Computed values

Co₂CaSi₃ (Cmcm, no. 63), (100) surface plane by the study of adsorption in BEEF-vdW (on RPBE's structures) => σ_BEEF-vdW(ΔE_ads(N)) 0.31 eV
NaZr4Te2Se6 (C2/m), (001) surface, slab: large by the study of adsorption in BEEF-vdW (on RPBE's structures) => σ_BEEF-vdW(ΔE_ads(N)) 0.33 eV